First-principles data

Calculations on an ultrathin sheet of BrO2U (space group Cmcm) (1-layer-thick film) with HSE06+D3(BJ) yield a CBM depth below vacuum of 5.38 eV.

Calculations on the neutral point defect Sc_Co in Au2CoSc3 (space group P4/mmm) (24-atom supercell) with HISS yield an electronic density of states near the Fermi level (within about 0.4 eV) of 0.424 states/eV per atom, a spin polarization P close to the Fermi level of -1.41 %, a total magnetization of the cell of 1.716 Bohr magnetons and a max. atomic spin moment m_s of 1.725 Bohr magnetons.